compound	symmetry	case	functional	result
C2H6N4S	#2	-	r2SCAN+rVV10	n-type DOS effective mass 6.7 m0; electron effective density of states (Nc) at room temperature 4.4e+20 per cm³; energy separation to the next conduction band 0.19 eV; effective mass of a hole (m*h) 7.9 m0; valence-band density-of-states effective mass 7.1 m0; effective density of states in the valence band at room temperature 4.8e+20 per cm³
MgAg3Ga3	#148	-	r2SCAN meta-GGA	electronic DOS at the Fermi energy 0.22 per eV per atom
Ce2NpHfN6	#14	237Np Mössbauer resonance	r2SCAN meta-GGA	Np isomer shift δ (vs. NpAl2) -57 mm/s
C6H6Cl2HgN2O	P-1	-	r2SCAN+rVV10	Bader partial charge averaged over Hg sites 0.93 e; Bader partial charge averaged over C sites 0.28 e; Bader partial charge averaged over O sites -0.74 e; Bader partial charge averaged over N sites -0.97 e; Bader partial charge averaged over H sites 0.20 e; Bader partial charge averaged over Cl sites -0.56 e